Computed values

r²SCAN gives Ca₇B₂ (calcium boride) in P3̄m1 (remark: the magnetic order is undecided) a net magnetic moment of 0.0 μB/atom. r²SCAN gives the Be₂CO₄ (001) surface in I4̄2d a surface energy of 1.0 J/m2. derived from the RPA on the spins' coupling (on r2SCAN+U's orbitals) gives La2NiMnO6 in Cc a lead of the best antiparallel order over parallel spins by the RPA of 45 meV per magnetic atom. r²SCAN gives Zr₂IrSn intermetallic in P2₁/m a formation energy of -0.7 eV/atom. r²SCAN gives the (111) surface plane of Ti₃W₅Ru₂ intermetallic in P4/mmm a work function of 4.5 eV. r2SCAN+U predicts that Ba6Ni3Sc2IrO18 in R-3m has a largest atomic moment of 1.10 μB, a magnetisation of 0.00 T and a lead of parallel spins over the best other order of -36.2 meV per magnetic atom. r²SCAN gives wurtzite indium bismuthide a formation energy of -0.1 eV/atom. r2SCAN+rVV10 predicts that Ru₂IrO₇ (ruthenium iridium oxide) in P4₂/mmc has a net magnetic moment of 0.0 μB/atom.